- BiVSe4 (C2/m): r2SCAN+D3(BJ) calculated Eg 0.00 eV
- dimagnesium silicate (Mg₂SiO₄) (P3̄m1), (0001) in-plane biaxial strain of -2.4%, no out-of-plane cell relaxation: rMS-RPBEl calculated Eg 5.41 eV; vs experimental value: unstrained Mg2SiO4 (forsterite, Pnma): band gap 8.4 eV (single crystal)